Simulation summary

Within r2SCAN, the Mg$_{3}$LaY$_{2}$Ir$_{3}$(010) surface in Amm2, no. 38 (6.3 Å thick film) is found to have a density of states within about 0.2 eV of the Fermi level of 0.516 states/eV per atom.
Within mBEEF, the La$_{6}$CSb$_{2}$(111) surface in Fm$\bar{3}$m, no. 225 (5.8 Å thick film) is found to have a density of states within about 0.2 eV of the Fermi level of 1.602 states/eV per atom.
The (001) surface of Y3Se2S2 in C2/m (13.6 Å film) was studied in r2SCAN, where its density of states within about 0.2 eV of the Fermi level equals 0.261 states/eV per atom.
the TiWO$_{3}$(001) surface in C2/m, no. 12 (13.3 Å thick film) was studied in HSE06, where its density of states within about 0.2 eV of the Fermi level equals 0.212 states/eV per atom.
Within r²SCAN+rVV10, the (001) surface of VP4 in C2/m (9.8 Å film) is found to have a density of states within about 0.2 eV of the Fermi level of 0.380 states/eV per atom.
Within PBEsol, the IrNi(100) surface in I4$_{1}$/amd, no. 141 (7.3 Å thick film) is found to have a density of states within about 0.2 eV of the Fermi level of 1.505 states/eV per atom.
the Ca$_{3}$Zn$_{2}$Ge$_{4}$(010) surface in C2/m, no. 12 (8.4 Å thick film) was studied in PBEsol, where its density of states within about 0.2 eV of the Fermi level equals 0.364 states/eV per atom.
the TaRh$_{2}$Zn(100) surface in I4/mmm, no. 139 (10.2 Å thick film) was studied in BLYP, where its density of states within about 0.2 eV of the Fermi level equals 0.739 states/eV per atom.
Within PBEsol, a (11-20) film of RhCo3Pt (about 8 Å thick, with Ni for the outermost Rh) is found to have a density of states within about 0.2 eV of the Fermi level of 1.232 states/eV per atom, a spin polarisation near the Fermi level of -43.99 % and a largest spin moment on one atom of 1.968 μB.
Ga$_{5}$N$_{2}$P$_{3}$ in Imm2, no. 44 was studied in PBEsol, where its density of states within about 0.2 eV of the Fermi level equals 0.009 states/eV per atom, its shear modulus (Hill average) equals 63.67 GPa, its Young's modulus (Hill average) equals 159.3 GPa, its Poisson's ratio (Hill average) equals 0.251, its Vickers hardness (empirical estimate) equals 9.614 GPa and its longitudinal speed of sound in a polycrystal equals 6.299 km/s.
AuCu3-type TmIn$_{3}$ was studied in SCAN+rVV10, where its density of states within about 0.2 eV of the Fermi level equals 1.989 states/eV per atom, its mean Fermi velocity equals 1.996 10⁵ m/s, its spin polarisation near the Fermi level equals -79.94 % and its largest spin moment on one atom equals 1.447 μB.
the Nb$_{3}$W(0001) surface in R$\bar{3}$m, no. 166 (4.6 Å thick film) was studied in SCAN+rVV10, where its density of states within about 0.2 eV of the Fermi level equals 1.044 states/eV per atom.